HSE06 gives interstitial Co in zinc-blende SiGe [F-43m] (an ordered alloy, charge 0, spin 3/2, about Td symmetry, nucleus: Si with 4 Ge at 2.40 Å, 9.9 Å from the atom with the most spin, mean of 12 alike) (remark: the isotropic part lacks core polarization) a ²⁹Si principal hyperfine coupling constant (smallest in magnitude) of -1.13 MHz, a middle principal silicon-29 HFC value by magnitude of -1.24 MHz and a ²⁹Si HF tensor principal value Aii (largest in magnitude) of -1.50 MHz.
RPBE gives an O vacancy near the interface of amorphous SiO2 on monolayer MoS2 (4.5 Å into the amorphous SiO2 from interface 1, total charge 0, reaction: Si-Si + H2 → Si-H + H-Si) (remark: one path at one site in one model; may include a change elsewhere in the stack; not checked against measurements) an ETS − EIS of 2.81 eV, a barrier height for the reverse reaction of 2.81 eV and a ΔE_rxn of -0.01 eV.
LAK on r2SCAN geometries predicts that a Ga atom (bonded to 4 O; 3.74 Å from the defect) at interstitial H (charge -1; as H on metal; nearest metals Ga at 1.5 Å, Ga at 2.4 Å, Ga at 2.8 Å, Ga at 3.1 Å and Ga at 3.3 Å) in amorphous phase of In-Ga-Zn-O with 2:3:1 cation stoichiometry (remark: such values missed their lab check; a learned potential made the glass; usually not the lowest form at this charge; includes a lasting rearrangement of the glass; the sign means little, as η is near 1) has a C_Q(⁷¹Ga) of 13.1 MHz.
TASK predicts that a Ga vacancy near the Al2O3/As-terminated In0.5Ga0.5As(001) interface (8.4 Å into the In0.5Ga0.5As from interface 2, the lower As-terminated (001) face of In0.5Ga0.5As against Al2O3, at a site bonded to 4 As) (remark: one site in one model; a metastable level in HSE06; the same calculation in HSE06 missed its lab check) has an energy of the -1/-2 transition level relative to the valence-band edge of In0.5Ga0.5As of 0.08 eV and an energy of the -2/-3 transition level relative to the valence-band edge of In0.5Ga0.5As of 0.50 eV.
ωB97M-V/C-PCM//B3LYP-D4 predicts that the aqueous Si(SiH3)3–Cl + H3O⁺ acid hydrolysis reaction (Si–Cl cleavage, cluster model of Si following a halogen etch) (6 further explicit waters, etchant at 1 mol/L, direct path with no adduct) (remark: this method missed its lab check; probably too high, as the hydronium must stay beside the bond) has a Gibbs free energy barrier at 25 °C (largest rise from the reactants or any preceding minimum) of 60.5 kJ/mol and a log₁₀(k_TST/s⁻¹) per bond (25 °C, [etchant] = 1 M) of 2.2.
DD-PBE0 on HSE06 geometries gives C on O's site next to Sc on Hf's site in monoclinic HfO2 [P21/c] (charge 0, spin 1/2, on the O site with 3 Hf at a mean 2.08 Å, about C1 symmetry, nucleus: O with 3 Hf at 2.04 to 2.11 Å, 2.73 Å from the atom with the most spin) a Fermi contact hyperfine coupling a_iso of ¹⁷O of -12.5 MHz, an A_dip(¹⁷O) (A∥ = A_iso + 2A_dip) of -6.24 MHz, an e²qQ/h for ¹⁷O of 1.03 MHz and a N↑ − N↓ in the atom's Voronoi cell of 0.040 electrons.
r2SCAN ΔSCF on r2SCAN+rVV10 geometries gives a V atom (in C3H8O2V; bonded to 2 O and H, and to O of the surface) of the adsorbed product of the step O-VO(OiPr)2* → O-VHO(OiPr)* + Me2C=O (earlier: VO(OiPr)3 binds at O-H and loses OiPr as iPrOH) on α-cristobalite SiO2(101) with 4.9 Q³ silanols/nm² (coverage 0.61 per nm²) (remark: not checked against measurements; the product may have lower forms; less sure for a transition metal in a compound) an initial-state part of the V 2p3/2 shift (relative to V bonded to 4 O in gaseous VO(OiPr)3) of 0.76 eV.
HSE06 gives a Si dangling bond (backed by two C and one O) near the interface of SiO2 on 3C-SiC(001) (0.8 Å into the 3C-SiC from interface 2, total charge 0, reaction: Si• + H2 → Si-H + H) (remark: one path at one site in one model; this method missed its lab check) an energy of the reaction-path starting point relative to the neutral dangling bond and H2 at infinite separation of 0.03 eV, an energy of the transition state with respect to the neutral dangling bond plus free H2 of 1.31 eV, a final-state energy, EFS, with the bare neutral dangling bond and H2 in the gas phase as the energy zero of 1.17 eV and a ΔE(∞), reactants and products each at infinite separation of 1.14 eV.
r2SCAN with HSE06 band edges predicts that Mn on Bi's site in Aurivillius-phase SrBi2Ta2O9 [Cmc21] (remark: less sure for a partly filled d or f shell; the host's gap is unsure; this method missed its lab check) has a (0/−) acceptor level above the valence band of 2.82 eV and a (0/−) acceptor level below the conduction band of 0.95 eV.
HSE06 predicts that Ru_i in monoclinic As2Te3 (remark: a lower state may be missing; a further charge may be stable; this method missed its lab check) has an upper limit of the stable charge-state range of 2 e and a lowest stable net charge of 0.00 e.
r2SCAN gives layered hexagonal (held flat) ZnO with Li on 8.33% of the cation sites and B on 8.33% of the cation sites (stress-free, one quasi-random Zn40Li4B4O48 cell) (remark: not checked against measurements) a total energy difference with respect to the wurtzite phase of 165.0 meV per formula unit.
LAK on r2SCAN geometries predicts that a hydroxyl's H at interstitial H (charge -1; with two electrons trapped on metals) in amorphous InGaZnO4 (a-InGaZnO4) (remark: such values missed their lab check, which had only other elements; a learned potential made the glass; some sites may ionize in a larger cell; some sites aren't minima in HSE06; most sites include a lasting rearrangement of the glass; most sites are probably less stable than at charge +1) has an avg. absolute ²H QCC (C_Q, 64 sites) of 0.241 MHz, a smallest absolute ²H quadrupole coupling constant C_Q among 64 sites of 0.145 MHz, a max. absolute ²H QCC (C_Q, 64 sites) of 0.308 MHz, a ²H NQCC (C_Q) magnitude scatter (1σ, N = 64 sites) of 0.039 MHz and a site-averaged ²H quadrupolar coupling magnitude abs(C_Q) over 5 sites with the host O bonded to 2 Ga of 0.232 MHz.